MgPb2O3 (P4mm)
functional: rev-vdW-DF2
heat of formation: -1.62 eV atom⁻¹

AuPdIn8 (#21)
functional: GGA-PBE
heat of formation: -0.17 eV atom⁻¹

CoNiPCl (#156)
functional: GGA-PBE
heat of formation: -0.12 eV atom⁻¹

SnSe (F-43m)
functional: MACE-MPA-0 (machine-learned potential)
remark: doubtful: it includes the strain energy of another functional's geometry
heat of formation: -0.21 eV atom⁻¹
experimental value: SnSe (Pnma): formation enthalpy -88.6 kJ/mol

TaMo5N6 (C2/m)
functional: GGA-PBE
remark: doubtful: it includes the strain energy of another functional's geometry
heat of formation: -0.55 eV atom⁻¹

Sc4YInN6 (#12)
functional: r²SCAN
remark: doubtful: it includes the strain energy of another functional's geometry
heat of formation: -1.76 eV atom⁻¹

NbSbBr (#160)
functional: PET-MAD-S 1.6 (machine-learned potential)
remark: doubtful: it includes the strain energy of another functional's geometry
heat of formation: -0.44 eV atom⁻¹

HfTa3Si4 (#25)
functional: DFT-LDA
remark: doubtful: it includes the strain energy of another functional's geometry
heat of formation: -0.34 eV atom⁻¹

NaLaZr2O6 (#44)
functional: GGA-PBEsol
heat of formation: -3.24 eV atom⁻¹

GaAl4As4P (#160)
functional: GGA-PBEsol
heat of formation: -0.43 eV atom⁻¹

Sc3YIn2Ga3As9 (#157)
functional: GGA-PBEsol
heat of formation: -0.54 eV atom⁻¹

CaLaNi2S6 (Fm-3m)
functional: revPBE
remark: doubtful: it includes the strain energy of another functional's geometry
heat of formation: -0.72 eV atom⁻¹

NaLaBiI (#123)
functional: GGA-PBE
heat of formation: -1.09 eV atom⁻¹

InAuS3 (#15)
functional: RPBE+D3
remark: doubtful: it includes the strain energy of another functional's geometry
heat of formation: -0.28 eV atom⁻¹

AlB5N3P3 (#8)
functional: DFT-LDA
remark: doubtful: it includes the strain energy of another functional's geometry
heat of formation: -0.50 eV atom⁻¹

InGaS2 (#6)
functional: PBE+D3(BJ)
heat of formation: -0.64 eV atom⁻¹

WTi2VSe8 (#35)
functional: r2SCAN+rVV10
remark: doubtful: it includes the strain energy of another functional's geometry
heat of formation: -0.80 eV atom⁻¹

TiGe2O6 (C222)
functional: GGA-PBE
remark: doubtful: it includes the strain energy of another functional's geometry
heat of formation: -1.99 eV atom⁻¹

TiMo2ReS8 (P3m1)
functional: PBE+D3(BJ)
heat of formation: -0.93 eV atom⁻¹

Be2ZnCd3SSe5 (P3m1)
functional: PET-OMAD-S (machine-learned potential)
heat of formation: -0.58 eV atom⁻¹

Mn5NiO8 (#166)
functional: GGA-PBEsol
remark: not the ground state; doubtful: the cells may be in different spin or electronic states, so their differences needn't come from the stated change
heat of formation: -1.64 eV atom⁻¹

NbPtSe4 (#10)
functional: rVV10
heat of formation: -0.44 eV atom⁻¹

NaV2O5 (Pmmn)
functional: GGA-PBEsol
heat of formation: -2.39 eV atom⁻¹

LaGaO3 (#221)
functional: RPBE+D3
remark: doubtful: it includes the strain energy of another functional's geometry
heat of formation: -2.50 eV atom⁻¹

zinc-blende GaSb
functional: GGA-PBEsol
heat of formation: -0.12 eV atom⁻¹
experimental value: formation enthalpy -41.8 kJ/mol, or -0.217 eV/atom (298 K)

Ga4PAs2Sb (#25)
functional: MACE-MPA-0 (machine-learned potential)
heat of formation: -0.30 eV atom⁻¹

CaPbHf2O6 (#25)
functional: MACE-MPA-0 (machine-learned potential)
heat of formation: -3.09 eV atom⁻¹

SiSnO4 (#115)
functional: WC
heat of formation: -1.79 eV atom⁻¹

Nb3Mo3Al2 (#155)
functional: GGA-PBEsol
heat of formation: -0.23 eV atom⁻¹

TiZrBi2Br2, atomically thin sheet
functional: vdW-DF-cx
remark: doubtful: it includes the strain energy of another functional's geometry
heat of formation: -0.59 eV atom⁻¹

Mo2Se3Te (#164)
functional: PET-OMat-S+D3(BJ) (machine-learned potential)
heat of formation: -0.56 eV atom⁻¹

In8N5P3 (#156)
functional: PET-OMat-S (machine-learned potential)
heat of formation: 0.07 eV atom⁻¹